crystal & case & functional & result \\
\hline
a 5-atom Mn cluster on monolayer MoTe2 & lowest heaped or upright form & r2SCAN+rVV10 & minimum Mn-Mn interatomic distance in the cluster 2.47 Å; d_min to surface Te 2.63 Å; Bader net charge on the supported cluster (positive = electron-deficient) 0.99 e; Σm_Hirshfeld over the cluster atoms (spin only) 3.3 μB; metal–support adhesion energy of the whole cluster, with the free cluster held in its adsorbed shape (positive if bound) 2.57 eV \\
5-atom Mn cluster on the bare TaC(100) surface & lowest-energy structure lying parallel to the surface & r2SCAN+rVV10 & minimum Mn-Mn interatomic distance in the cluster 2.74 Å; d_min to surface C 2.01 Å; Bader net charge on the supported cluster (positive = electron-deficient) 1.44 e; Σm_Hirshfeld over the cluster atoms (spin only) 4.6 μB; metal–support adhesion energy of the whole cluster, with the free cluster held in its adsorbed shape (positive if bound) 10.91 eV \\